Relaxed structures from a DFT study of Re at the coincidence interface of W(001) with TiN(001)

They can include metastable forms and reference structures, such as a clean host or a free molecule. Learned potentials proposed many of the starting structures, and made any amorphous part.

A periodic cell (N36ReTi36W70), relaxed in r2SCAN with the first 26 atoms held:
143
Lattice="6.3378 6.3378 0 -6.3378 6.3378 0 -0.3245 -0.1591 23.2528" pbc="T T T"
N -2.118 2.062 18.87
N -2.119 6.201 18.91
Ti 0.068 2.067 19.05
Ti -2.116 4.141 18.964
Ti 2.026 4.206 18.97
Ti -4.272 6.193 19.004
Ti 0.036 6.19 19.003
Ti 2.041 8.398 19.037
Ti 0.068 10.536 18.996
N -4.201 4.13 19.093
N -0.037 4.132 19.072
Ti 4.22 6.175 19.131
N -6.37 6.317 19.1
N 2.133 6.314 19.102
N -4.193 8.297 19.132
N -0.04 8.288 19.119
Ti -2.117 8.389 19.137
N -2.12 10.441 19.359
W -0.519 0.673 21.23
W -3.765 3.986 21.232
W -0.496 3.985 21.228
W 2.596 7.008 21.234
W -3.68 7.329 21.275
W -0.574 7.338 21.261
W 2.849 3.907 21.353
W -0.785 10.265 21.368
W -0.22 0.974 1.132
W -3.383 4.135 1.122
W -0.234 4.134 1.124
W -3.401 7.286 1.144
W -0.213 7.288 1.139
W 2.941 7.314 1.135
W 2.931 4.138 1.155
W -0.211 10.476 1.158
W 1.354 2.547 2.708
W -1.809 2.553 2.688
W -4.976 5.718 2.713
W -1.81 5.712 2.692
W 1.358 5.719 2.707
W 4.528 5.727 2.727
W -1.81 8.884 2.742
W 1.366 8.887 2.712
W -0.226 0.964 4.29
W -3.394 4.134 4.288
W -0.222 4.134 4.297
W 2.945 4.134 4.297
W -3.396 7.3 4.303
W -0.224 7.304 4.293
W 2.943 7.305 4.301
W -0.225 10.472 4.3
W -1.808 2.548 5.865
W 1.363 2.547 5.875
W -4.983 5.717 5.894
W -1.808 5.72 5.865
W 1.363 5.721 5.874
W 4.523 5.718 5.9
W -1.814 8.888 5.905
W 1.355 8.887 5.893
W -0.225 0.964 7.447
W -3.392 4.134 7.438
W 2.941 4.134 7.45
W -0.225 7.303 7.447
W -0.237 10.47 7.448
W -0.214 4.135 7.463
W -3.399 7.295 7.475
W 2.939 7.31 7.476
W -1.782 2.579 9.022
W -1.784 5.689 9.021
W 1.345 2.554 9.071
W -4.998 5.69 9.085
W 1.345 5.713 9.07
W 4.512 5.732 9.092
W -1.827 8.872 9.095
W 1.339 8.916 9.085
Re -3.145 4.132 10.482
W 2.832 4.134 10.545
W -0.24 10.471 10.542
W -0.282 1.149 10.554
W -0.283 7.115 10.555
W -3.446 7.155 10.577
W 2.895 7.448 10.577
N -2.177 4.132 12.517
N -0.042 1.969 12.557
Ti -0.032 4.133 12.551
N 2.149 4.131 12.602
N -0.042 6.296 12.56
Ti -2.101 2.081 12.655
Ti -2.102 6.184 12.659
Ti 2.037 6.177 12.692
N -4.186 6.317 12.672
N 2.152 8.288 12.671
Ti -4.302 8.425 12.691
N -0.008 10.469 12.697
Ti -4.288 4.133 12.767
Ti -6.301 6.174 12.797
N 4.243 6.205 12.835
N -2.094 8.396 12.844
Ti 0.039 8.426 12.792
Ti -2.063 10.469 12.815
Ti -0.015 2.02 14.726
Ti -2.129 4.132 14.729
N -0.011 4.133 14.682
Ti -0.018 6.246 14.737
N -2.113 2.035 14.777
N -4.224 4.133 14.806
Ti 2.107 4.133 14.794
N -2.114 6.229 14.781
N 2.096 6.237 14.818
N -6.342 6.255 14.849
Ti -4.191 6.282 14.79
Ti 4.192 6.288 14.785
Ti -2.145 8.318 14.792
Ti 2.145 8.322 14.781
N -4.243 8.367 14.823
N -0.003 8.351 14.85
N -2.121 10.47 14.88
Ti -0.009 10.468 14.865
N 0.006 2.028 16.906
Ti -4.215 4.12 16.905
N -2.113 4.133 16.871
Ti -0.02 4.12 16.872
N 2.105 4.132 16.914
N -0.004 6.241 16.894
N -4.229 6.251 16.914
N 2.099 8.357 16.922
Ti -2.107 1.984 16.964
N 4.221 6.227 16.971
Ti -6.371 6.283 16.96
Ti -2.113 6.296 16.952
Ti 2.131 6.269 16.964
Ti -0.042 8.343 16.976
Ti -4.203 8.359 16.985
N -2.118 8.376 16.983
Ti -2.122 10.461 17.014
N -0.008 10.47 16.952
W -2.132 2.384 22.724
W -2.13 5.564 22.727
W 1.019 2.393 22.767
W -5.289 5.551 22.756
W 1.026 5.551 22.751
W 4.202 5.589 22.842
W 1.054 8.734 22.769
W -2.133 8.703 22.905

A periodic cell (N36ReTi36W70), relaxed in r2SCAN with the first 26 atoms held:
143
Lattice="6.3378 6.3378 0 -6.3378 6.3378 0 -0.3245 -0.1591 23.2528" pbc="T T T"
N -2.118 2.062 18.87
N -2.119 6.201 18.91
Ti 0.068 2.067 19.05
Ti -2.116 4.141 18.964
Ti 2.026 4.206 18.97
Ti -4.272 6.193 19.004
Ti 0.036 6.19 19.003
Ti 2.041 8.398 19.037
Ti 0.068 10.536 18.996
N -4.201 4.13 19.093
N -0.037 4.132 19.072
Ti 4.22 6.175 19.131
N -6.37 6.317 19.1
N 2.133 6.314 19.102
N -4.193 8.297 19.132
N -0.04 8.288 19.119
Ti -2.117 8.389 19.137
N -2.12 10.441 19.359
W -0.519 0.673 21.23
W -3.765 3.986 21.232
W -0.496 3.985 21.228
W 2.596 7.008 21.234
W -3.68 7.329 21.275
W -0.574 7.338 21.261
W 2.849 3.907 21.353
W -0.785 10.265 21.368
W -0.217 0.975 1.131
W -3.38 4.136 1.121
W -0.231 4.135 1.123
W -3.399 7.288 1.144
W -0.21 7.289 1.138
W 2.944 7.315 1.134
W 2.934 4.139 1.155
W -0.208 10.477 1.157
W 1.359 2.549 2.707
W -1.805 2.555 2.686
W -4.971 5.72 2.711
W -1.805 5.714 2.692
W 1.362 5.721 2.707
W 4.533 5.729 2.726
W -1.805 8.886 2.743
W 1.371 8.889 2.711
W -0.22 0.967 4.29
W -3.388 4.136 4.286
W -0.217 4.136 4.295
W 2.952 4.136 4.296
W -3.39 7.302 4.302
W -0.217 7.306 4.293
W 2.949 7.307 4.3
W -0.219 10.474 4.299
W 1.371 2.549 5.873
W -1.801 2.551 5.858
W -4.975 5.721 5.887
W -1.8 5.723 5.864
W 1.371 5.723 5.876
W 4.531 5.721 5.899
W -1.805 8.891 5.91
W 1.362 8.89 5.891
W -0.215 0.968 7.445
W -3.383 4.14 7.437
W 2.952 4.137 7.449
W -0.212 7.307 7.446
W -0.228 10.473 7.448
W -0.203 4.14 7.459
W -3.386 7.303 7.474
W 2.943 7.309 7.473
W -1.78 2.573 9.003
W -1.764 5.7 9.022
W 1.356 2.561 9.069
W -4.983 5.703 9.073
W 1.348 5.711 9.076
W 4.523 5.735 9.091
W -1.802 8.874 9.11
W 1.349 8.919 9.082
W -3.088 4.139 10.543
W 2.841 4.139 10.543
Re -0.246 7.132 10.507
W -0.217 10.492 10.541
W -0.273 1.161 10.555
W -3.438 7.166 10.568
W 2.889 7.441 10.572
N -2.189 4.134 12.515
Ti -0.029 4.139 12.549
N -0.045 1.966 12.557
N 2.142 4.129 12.601
N -0.039 6.288 12.552
Ti -2.102 2.057 12.673
Ti -2.087 6.215 12.651
Ti 2.022 6.179 12.683
N -4.192 6.309 12.677
N 2.142 8.285 12.673
Ti -4.309 8.418 12.689
N -0.022 10.46 12.699
Ti -4.316 4.118 12.797
Ti -6.31 6.171 12.799
N 4.241 6.204 12.837
Ti 0.001 8.403 12.768
Ti -2.07 10.47 12.816
N -2.105 8.392 12.851
Ti -0.015 2.017 14.728
Ti -2.132 4.132 14.708
N -0.015 4.132 14.681
N -2.117 2.031 14.78
N -4.23 4.131 14.819
Ti 2.103 4.133 14.795
N -2.115 6.231 14.776
Ti -0.018 6.247 14.757
N 2.091 6.236 14.818
Ti -4.19 6.278 14.788
Ti 4.185 6.285 14.79
Ti -2.157 8.322 14.803
N -0.009 8.347 14.84
Ti 2.139 8.32 14.782
N -4.247 8.367 14.823
N -6.346 6.253 14.851
N -2.127 10.469 14.882
Ti -0.017 10.464 14.865
N 0.004 2.027 16.907
Ti -4.214 4.119 16.903
N -2.115 4.134 16.872
Ti -0.024 4.117 16.873
N 2.101 4.133 16.914
N -0.006 6.241 16.892
N -4.232 6.25 16.915
N 2.095 8.356 16.922
Ti -2.109 1.987 16.96
N 4.22 6.227 16.972
Ti -6.372 6.281 16.959
Ti -2.116 6.292 16.952
Ti 2.13 6.269 16.966
Ti -0.044 8.344 16.978
Ti -4.206 8.359 16.987
N -2.12 8.374 16.984
Ti -2.126 10.46 17.019
N -0.01 10.469 16.952
W -2.13 2.385 22.724
W -2.128 5.564 22.727
W 1.02 2.394 22.766
W -5.287 5.552 22.756
W 1.027 5.552 22.752
W 4.204 5.59 22.842
W 1.055 8.734 22.769
W -2.131 8.704 22.906

A periodic cell (N36ReTi36W70), relaxed in r2SCAN with the first 26 atoms held:
143
Lattice="6.3378 6.3378 0 -6.3378 6.3378 0 -0.3245 -0.1591 23.2528" pbc="T T T"
N -2.118 2.062 18.87
N -2.119 6.201 18.91
Ti 0.068 2.067 19.05
Ti -2.116 4.141 18.964
Ti 2.026 4.206 18.97
Ti -4.272 6.193 19.004
Ti 0.036 6.19 19.003
Ti 2.041 8.398 19.037
Ti 0.068 10.536 18.996
N -4.201 4.13 19.093
N -0.037 4.132 19.072
Ti 4.22 6.175 19.131
N -6.37 6.317 19.1
N 2.133 6.314 19.102
N -4.193 8.297 19.132
N -0.04 8.288 19.119
Ti -2.117 8.389 19.137
N -2.12 10.441 19.359
W -0.519 0.673 21.23
W -3.765 3.986 21.232
W -0.496 3.985 21.228
W 2.596 7.008 21.234
W -3.68 7.329 21.275
W -0.574 7.338 21.261
W 2.849 3.907 21.353
W -0.785 10.265 21.368
W -0.216 0.973 1.131
W -3.38 4.133 1.122
W -0.231 4.132 1.123
W -3.399 7.285 1.143
W -0.21 7.287 1.138
W 2.944 7.313 1.134
W 2.934 4.137 1.155
W -0.208 10.475 1.157
W 1.358 2.546 2.708
W -1.805 2.552 2.688
W -4.971 5.716 2.712
W -1.805 5.711 2.69
W 1.362 5.718 2.706
W 4.533 5.725 2.728
W -1.805 8.882 2.742
W 1.371 8.885 2.71
W -0.22 0.962 4.291
W -3.388 4.131 4.286
W -0.217 4.132 4.295
W 2.952 4.132 4.296
W -3.39 7.298 4.302
W -0.218 7.301 4.292
W 2.949 7.303 4.3
W -0.219 10.469 4.299
W -1.8 2.545 5.865
W 1.37 2.545 5.877
W -4.976 5.715 5.892
W -1.801 5.718 5.857
W 1.371 5.719 5.873
W 4.533 5.715 5.905
W -1.806 8.885 5.904
W 1.363 8.883 5.886
W -0.213 0.96 7.445
W -3.383 4.129 7.437
W 2.952 4.131 7.449
W -0.215 7.299 7.446
W -0.228 10.466 7.448
W -0.203 4.129 7.459
W -3.395 7.298 7.472
W 2.952 7.303 7.475
W -1.763 2.569 9.024
W -1.782 5.696 9.001
W 1.349 2.557 9.077
W -4.989 5.688 9.082
W 1.356 5.706 9.067
W 4.536 5.731 9.108
W -1.816 8.869 9.094
W 1.355 8.904 9.073
Re -0.246 1.135 10.506
W -3.088 4.128 10.543
W 2.841 4.131 10.543
W -0.216 10.449 10.541
W -0.275 7.103 10.557
W -3.451 7.162 10.572
W 2.903 7.438 10.568
N -0.039 1.977 12.55
N -2.189 4.131 12.516
Ti -2.086 2.051 12.647
Ti -0.029 4.126 12.552
N 2.142 4.133 12.601
N -0.046 6.298 12.56
Ti -2.103 6.209 12.678
Ti 2.029 6.183 12.691
N -4.196 6.319 12.674
N 2.145 8.296 12.677
Ti -4.317 8.423 12.681
N -0.022 10.478 12.699
Ti -4.316 4.145 12.797
Ti -6.338 6.197 12.772
N 4.231 6.209 12.843
N -2.096 8.397 12.846
Ti 0.03 8.429 12.795
Ti -2.071 10.467 12.815
Ti -0.015 2.019 14.745
Ti -2.132 4.131 14.708
N -0.015 4.134 14.681
Ti -0.017 6.247 14.739
N -2.114 2.033 14.771
N -4.23 4.135 14.818
Ti 2.103 4.132 14.795
N -2.117 6.234 14.785
N 2.092 6.238 14.819
N -6.347 6.258 14.839
Ti -4.198 6.284 14.79
Ti 4.18 6.284 14.796
Ti -2.153 8.322 14.797
Ti 2.147 8.325 14.781
N -4.248 8.368 14.822
N -0.008 8.353 14.852
N -2.127 10.472 14.882
Ti -0.017 10.474 14.866
N 0.003 2.029 16.904
Ti -4.215 4.121 16.903
N -2.115 4.133 16.872
Ti -0.024 4.122 16.871
N 2.101 4.132 16.914
N -0.006 6.243 16.895
N -4.233 6.252 16.914
Ti -2.115 6.292 16.949
N 2.096 8.358 16.923
Ti -2.11 1.988 16.963
N 4.22 6.229 16.973
Ti -6.374 6.282 16.961
Ti 2.128 6.27 16.966
Ti -0.043 8.345 16.975
Ti -4.204 8.36 16.988
N -2.12 8.376 16.984
Ti -2.126 10.461 17.02
N -0.01 10.471 16.952
W -2.13 2.383 22.724
W -2.128 5.563 22.727
W 1.021 2.393 22.767
W -5.288 5.551 22.756
W 1.027 5.55 22.751
W 4.204 5.589 22.843
W 1.055 8.733 22.768
W -2.131 8.703 22.905

A periodic cell (N36ReTi36W70), relaxed in r2SCAN with the first 26 atoms held:
143
Lattice="6.3378 6.3378 0 -6.3378 6.3378 0 -0.3245 -0.1591 23.2528" pbc="T T T"
N -2.118 2.062 18.87
N -2.119 6.201 18.91
Ti 0.068 2.067 19.05
Ti -2.116 4.141 18.964
Ti 2.026 4.206 18.97
Ti -4.272 6.193 19.004
Ti 0.036 6.19 19.003
Ti 2.041 8.398 19.037
Ti 0.068 10.536 18.996
N -4.201 4.13 19.093
N -0.037 4.132 19.072
Ti 4.22 6.175 19.131
N -6.37 6.317 19.1
N 2.133 6.314 19.102
N -4.193 8.297 19.132
N -0.04 8.288 19.119
Ti -2.117 8.389 19.137
N -2.12 10.441 19.359
W -0.519 0.673 21.23
W -3.765 3.986 21.232
W -0.496 3.985 21.228
W 2.596 7.008 21.234
W -3.68 7.329 21.275
W -0.574 7.338 21.261
W 2.849 3.907 21.353
W -0.785 10.265 21.368
W -0.217 0.974 1.131
W -3.38 4.135 1.121
W -0.231 4.133 1.123
W -3.399 7.286 1.143
W -0.21 7.288 1.139
W 2.943 7.314 1.134
W 2.934 4.138 1.155
W -0.208 10.476 1.157
W 1.358 2.547 2.708
W -1.805 2.553 2.686
W -4.972 5.717 2.711
W -1.806 5.712 2.69
W 1.361 5.719 2.707
W 4.532 5.726 2.728
W -1.805 8.884 2.743
W 1.37 8.887 2.71
W -0.221 0.963 4.289
W -3.389 4.133 4.287
W -0.218 4.133 4.295
W 2.95 4.133 4.298
W -3.391 7.299 4.302
W -0.219 7.303 4.292
W 2.948 7.304 4.3
W -0.22 10.471 4.3
W -1.802 2.546 5.858
W 1.369 2.547 5.878
W -4.977 5.718 5.887
W -1.803 5.72 5.857
W 1.369 5.72 5.878
W 4.53 5.716 5.905
W -1.808 8.888 5.91
W 1.361 8.886 5.886
W -0.216 0.961 7.444
W -3.384 4.133 7.438
W -0.215 7.304 7.445
W -0.23 10.469 7.449
W -0.201 4.134 7.458
W 2.949 4.133 7.45
W -3.394 7.303 7.473
W 2.944 7.301 7.474
W -1.777 2.566 9
W -1.779 5.7 8.999
W 1.351 2.565 9.085
W -4.987 5.695 9.076
W 1.351 5.7 9.084
W 4.52 5.722 9.105
W -1.819 8.879 9.108
W 1.351 8.908 9.076
W -3.072 4.132 10.547
Re 2.843 4.133 10.513
W -0.206 10.469 10.54
W -0.276 1.152 10.553
W -0.277 7.111 10.554
W -3.444 7.16 10.569
W 2.898 7.441 10.569
N -2.187 4.132 12.521
Ti -0.02 4.132 12.544
N -0.045 1.97 12.555
N 2.14 4.131 12.589
N -0.045 6.294 12.559
Ti -2.102 2.062 12.674
Ti -2.103 6.205 12.679
Ti 2.034 6.173 12.678
N -4.193 6.313 12.679
N 2.144 8.292 12.678
Ti -4.304 8.429 12.676
N -0.024 10.469 12.7
Ti -4.314 4.133 12.797
Ti -6.31 6.175 12.8
N 4.233 6.206 12.832
N -2.103 8.395 12.842
Ti 0.031 8.425 12.795
Ti -2.086 10.469 12.786
Ti -0.014 2.019 14.728
Ti -2.132 4.132 14.711
N -0.012 4.133 14.678
Ti -0.016 6.246 14.739
N -2.114 2.032 14.78
N -4.23 4.133 14.821
Ti 2.107 4.132 14.818
N -2.114 6.233 14.785
N 2.094 6.235 14.814
N -6.346 6.255 14.85
Ti -4.195 6.284 14.792
Ti 4.188 6.285 14.788
Ti -2.149 8.322 14.795
Ti 2.143 8.321 14.784
N -4.245 8.369 14.819
N -0.008 8.351 14.851
N -2.126 10.47 14.87
Ti -0.02 10.469 14.864
N 0.006 2.028 16.907
Ti -4.214 4.12 16.903
N -2.115 4.133 16.873
Ti -0.025 4.12 16.873
N 2.102 4.132 16.913
N -0.004 6.241 16.895
N -4.232 6.251 16.916
Ti -2.114 6.292 16.949
N 2.096 8.357 16.924
Ti -2.109 1.987 16.96
N 4.219 6.227 16.971
Ti -6.373 6.283 16.96
Ti 2.131 6.27 16.965
Ti -0.043 8.343 16.976
Ti -4.204 8.358 16.986
N -2.12 8.376 16.983
Ti -2.125 10.461 17.015
N -0.01 10.47 16.952
W -2.13 2.383 22.723
W -2.128 5.564 22.727
W 1.021 2.394 22.767
W -5.288 5.551 22.756
W 1.027 5.551 22.752
W 4.203 5.589 22.843
W 1.055 8.734 22.768
W -2.131 8.704 22.905

A periodic cell (N36ReTi36W70), relaxed in r2SCAN with the first 26 atoms held:
143
Lattice="6.3378 6.3378 0 -6.3378 6.3378 0 -0.3245 -0.1591 23.2528" pbc="T T T"
N -2.118 2.062 18.87
N -2.119 6.201 18.91
Ti 0.068 2.067 19.05
Ti -2.116 4.141 18.964
Ti 2.026 4.206 18.97
Ti -4.272 6.193 19.004
Ti 0.036 6.19 19.003
Ti 2.041 8.398 19.037
Ti 0.068 10.536 18.996
N -4.201 4.13 19.093
N -0.037 4.132 19.072
Ti 4.22 6.175 19.131
N -6.37 6.317 19.1
N 2.133 6.314 19.102
N -4.193 8.297 19.132
N -0.04 8.288 19.119
Ti -2.117 8.389 19.137
N -2.12 10.441 19.359
W -0.519 0.673 21.23
W -3.765 3.986 21.232
W -0.496 3.985 21.228
W 2.596 7.008 21.234
W -3.68 7.329 21.275
W -0.574 7.338 21.261
W 2.849 3.907 21.353
W -0.785 10.265 21.368
W -0.215 0.975 1.13
W -3.378 4.136 1.12
W -0.229 4.135 1.122
W -3.397 7.287 1.141
W -0.208 7.289 1.137
W 2.945 7.315 1.133
W 2.936 4.139 1.154
W -0.206 10.477 1.156
W 1.36 2.549 2.705
W -1.803 2.555 2.685
W -4.969 5.719 2.71
W -1.803 5.714 2.688
W 1.365 5.721 2.704
W 4.535 5.728 2.724
W -1.803 8.886 2.741
W 1.373 8.889 2.708
W -0.218 0.965 4.287
W -3.386 4.135 4.284
W -0.215 4.136 4.291
W 2.954 4.136 4.294
W -3.388 7.301 4.3
W -0.215 7.305 4.29
W 2.952 7.307 4.298
W -0.217 10.473 4.296
W -1.799 2.55 5.858
W 1.374 2.549 5.872
W -4.974 5.72 5.89
W -1.799 5.723 5.857
W 1.374 5.724 5.868
W 4.535 5.721 5.899
W -1.803 8.891 5.905
W 1.366 8.889 5.886
W -0.21 0.966 7.443
W -3.381 4.138 7.437
W 2.955 4.135 7.448
W -0.212 7.307 7.444
W -0.225 10.471 7.444
W -0.2 4.136 7.45
W -3.388 7.302 7.464
W 2.951 7.31 7.472
W -1.771 2.575 9.013
W -1.763 5.698 8.994
W 1.356 2.57 9.061
W -4.976 5.705 9.083
W 1.359 5.712 9.058
W 4.532 5.732 9.092
W -1.82 8.865 9.108
W 1.353 8.916 9.08
W -0.243 1.153 10.55
W 2.837 4.14 10.546
W -3.085 4.164 10.54
Re -3.434 7.184 10.509
W -0.217 10.473 10.536
W -0.262 7.096 10.555
W 2.903 7.438 10.572
N -2.189 4.146 12.519
Ti -0.029 4.133 12.543
N -0.032 1.966 12.555
N 2.142 4.123 12.598
Ti -2.13 6.238 12.632
N -0.053 6.293 12.56
Ti -4.275 8.394 12.634
Ti -2.097 2.066 12.661
Ti 2.03 6.179 12.688
N -4.214 6.29 12.692
N 2.146 8.29 12.68
N -0.021 10.468 12.7
Ti -4.316 4.127 12.802
Ti -6.317 6.171 12.812
N 4.232 6.214 12.828
Ti 0.021 8.422 12.794
Ti -2.07 10.469 12.819
N -2.085 8.413 12.887
Ti -0.011 2.021 14.725
Ti -2.131 4.134 14.705
N -0.014 4.134 14.673
Ti -0.022 6.247 14.738
N -2.112 2.035 14.777
N -4.229 4.133 14.823
Ti 2.103 4.126 14.793
N -2.116 6.233 14.771
N 2.091 6.235 14.817
Ti -4.194 6.283 14.808
Ti 4.183 6.289 14.791
Ti -2.151 8.325 14.815
Ti 2.146 8.322 14.783
N -4.246 8.368 14.81
N -6.347 6.255 14.854
N -0.005 8.351 14.854
N -2.126 10.474 14.885
Ti -0.016 10.467 14.871
N 0.006 2.03 16.904
Ti -4.211 4.119 16.904
N -2.113 4.136 16.87
Ti -0.023 4.12 16.871
N 2.102 4.132 16.913
N -0.006 6.242 16.894
N -4.232 6.251 16.919
N 2.097 8.356 16.924
Ti -2.108 1.987 16.961
N 4.219 6.229 16.972
Ti -6.374 6.286 16.956
Ti -2.114 6.293 16.956
Ti 2.129 6.269 16.964
Ti -0.042 8.342 16.979
Ti -4.204 8.361 16.995
N -2.12 8.376 16.989
Ti -2.127 10.463 17.019
N -0.009 10.471 16.955
W -2.129 2.385 22.722
W -2.127 5.564 22.725
W 1.021 2.394 22.766
W -5.286 5.552 22.755
W 1.028 5.552 22.75
W 4.205 5.59 22.841
W 1.056 8.734 22.768
W -2.13 8.704 22.904

A periodic cell (N36ReTi36W70), relaxed in r2SCAN with the first 26 atoms held:
143
Lattice="6.3378 6.3378 0 -6.3378 6.3378 0 -0.3245 -0.1591 23.2528" pbc="T T T"
N -2.118 2.062 18.87
N -2.119 6.201 18.91
Ti 0.068 2.067 19.05
Ti -2.116 4.141 18.964
Ti 2.026 4.206 18.97
Ti -4.272 6.193 19.004
Ti 0.036 6.19 19.003
Ti 2.041 8.398 19.037
Ti 0.068 10.536 18.996
N -4.201 4.13 19.093
N -0.037 4.132 19.072
Ti 4.22 6.175 19.131
N -6.37 6.317 19.1
N 2.133 6.314 19.102
N -4.193 8.297 19.132
N -0.04 8.288 19.119
Ti -2.117 8.389 19.137
N -2.12 10.441 19.359
W -0.519 0.673 21.23
W -3.765 3.986 21.232
W -0.496 3.985 21.228
W 2.596 7.008 21.234
W -3.68 7.329 21.275
W -0.574 7.338 21.261
W 2.849 3.907 21.353
W -0.785 10.265 21.368
W -0.219 0.975 1.13
W -3.382 4.136 1.12
W -0.233 4.134 1.122
W -3.401 7.287 1.142
W -0.212 7.288 1.137
W 2.941 7.315 1.132
W 2.932 4.139 1.154
W -0.21 10.477 1.157
W 1.356 2.548 2.705
W -1.807 2.554 2.685
W -4.974 5.718 2.709
W -1.808 5.713 2.689
W 1.359 5.72 2.704
W 4.53 5.727 2.726
W -1.807 8.885 2.74
W 1.368 8.888 2.709
W -0.222 0.965 4.288
W -3.392 4.135 4.285
W -0.22 4.135 4.291
W 2.948 4.134 4.295
W -3.393 7.3 4.3
W -0.222 7.305 4.29
W 2.946 7.306 4.298
W -0.223 10.473 4.296
W -1.805 2.548 5.858
W 1.368 2.547 5.869
W -4.979 5.718 5.888
W -1.805 5.721 5.857
W 1.368 5.722 5.872
W 4.529 5.718 5.901
W -1.809 8.888 5.904
W 1.358 8.888 5.889
W -0.22 0.963 7.444
W -3.387 4.133 7.437
W 2.948 4.136 7.448
W -0.216 7.304 7.444
W -0.232 10.472 7.444
W -0.206 4.136 7.451
W -3.393 7.298 7.471
W 2.943 7.306 7.465
W -1.767 2.573 8.996
W -1.78 5.696 9.011
W 1.352 2.557 9.06
W -4.992 5.692 9.08
W 1.349 5.7 9.06
W 4.511 5.742 9.106
W -1.813 8.875 9.095
W 1.357 8.903 9.083
W -3.091 4.106 10.54
W 2.831 4.13 10.546
Re 2.901 7.422 10.509
W -0.223 10.47 10.537
W -0.267 1.168 10.553
W -0.251 7.115 10.551
W -3.442 7.166 10.57
N -2.192 4.121 12.519
Ti -0.031 4.133 12.544
Ti -2.131 2.03 12.629
N -0.056 1.973 12.557
N 2.14 4.142 12.599
Ti 2.06 6.209 12.637
N -0.036 6.3 12.557
Ti -2.101 6.201 12.666
N -4.194 6.316 12.681
N 2.119 8.317 12.691
Ti -4.311 8.424 12.686
N -0.024 10.473 12.7
Ti -4.319 4.138 12.804
Ti -6.319 6.18 12.799
N -2.107 8.39 12.838
Ti 0.022 8.431 12.808
Ti -2.073 10.471 12.818
N 4.249 6.189 12.878
Ti -0.021 2.019 14.727
Ti -2.132 4.13 14.705
N -0.015 4.133 14.673
Ti -0.015 6.246 14.736
N -2.117 2.033 14.766
N -4.231 4.135 14.823
Ti 2.102 4.141 14.794
N -2.115 6.23 14.782
N 2.091 6.238 14.806
Ti -4.193 6.284 14.792
Ti 4.185 6.284 14.807
Ti -2.157 8.318 14.798
Ti 2.141 8.322 14.801
N -4.25 8.371 14.822
N -6.345 6.256 14.852
N -0.011 8.353 14.855
N -2.127 10.468 14.885
Ti -0.019 10.472 14.871
N 0.003 2.029 16.907
Ti -4.212 4.12 16.903
N -2.114 4.132 16.87
Ti -0.024 4.12 16.87
N 2.101 4.133 16.913
N -0.005 6.241 16.892
N -4.232 6.252 16.916
Ti -2.114 6.293 16.95
N 2.096 8.357 16.928
Ti -2.109 1.988 16.966
N 4.219 6.228 16.977
Ti -6.372 6.285 16.963
Ti 2.128 6.268 16.975
Ti -0.044 8.341 16.973
Ti -4.206 8.36 16.985
N -2.121 8.375 16.983
Ti -2.128 10.459 17.02
N -0.01 10.47 16.955
W -2.131 2.384 22.723
W -2.129 5.564 22.726
W 1.019 2.394 22.765
W -5.288 5.551 22.755
W 1.026 5.551 22.75
W 4.202 5.59 22.841
W 1.054 8.734 22.768
W -2.132 8.704 22.904
